Calculated properties

CuNiLaCa (space group Amm2), -4.5% uniaxial strain parallel to [001] / hybrid DFT (HSE06) / density of states within about 0.2 eV of the Fermi energy: 0.579 states/eV per atom / mean magnitude of the group velocity on the Fermi surface: 4.102 10⁵ m/s / E_strain: 4.583 meV atom⁻¹ / tension-positive uniaxial stress: -1.582 GPa
AlGa (space group R-3m), on the lattice of MgGa / DFT (LDA) / density of states within about 0.2 eV of the Fermi energy: 0.372 states/eV per atom / mean magnitude of the group velocity on the Fermi surface: 14.04 10⁵ m/s